Formula, Symmetry, System, Functional, Remark, Formation energy from the elements [eV atom⁻¹], experimental value
ScY4La4, #139, -, MACE-MPA-0 (machine-learned potential), -, 0.04, -
Gd2S3-type yttrium(III) oxide, -, -, DFT (PBEsol), -, -3.59, Y2O3 (Ia-3): formation enthalpy -1905.3 kJ/mol (298 K)
ScHfTi6, Amm2, -, DFT (r2SCAN), -, 0.04, -
Hf4Se5Te3, #6, -, TM, doubtful: it includes the strain energy of another functional's geometry, -1.17, -
Cu3La, #194, -, BEEF-vdW, -, -0.14, -
GeSSe, #25, "sheet, 1L nanosheet", r2SCAN+D3(BJ), -, -0.27, -
Cu3AsSe4, #215, -, MS-B86bl, -, -0.07, "Cu3AsSe4 (I-42m): formation enthalpy -157.2 kJ/mol (298 K, EMF)"
SnNi6TeSe, #107, -, BEEF-vdW, doubtful: it includes the strain energy of another functional's geometry, -0.19, -
Ag2TaHf5, #115, -, DFT (PBEsol), -, 0.04, -
Pt2Co3Rh, #164, -, DFT (PBEsol), -, 0.02, -
SnAg2LaGe, #107, -, MS-B86bl, doubtful: it includes the strain energy of another functional's geometry, -0.53, -
Al6RhIrNb4, #164, -, SCAN, doubtful: it includes the strain energy of another functional's geometry, -0.75, -
In2Cu3, #164, -, hybrid DFT (HSE06), doubtful: it includes the strain energy of another functional's geometry, -0.03, -
GaAgMgBa, #160, -, hybrid DFT (HSE06), doubtful: it includes the strain energy of another functional's geometry, -0.26, -
In4Ni2Mg, #166, -, PET-OMat-S (machine-learned potential), -, -0.10, -
Y2IrIn, P4/mmm, -, hybrid DFT (HSE06), doubtful: it includes the strain energy of another functional's geometry, -0.77, -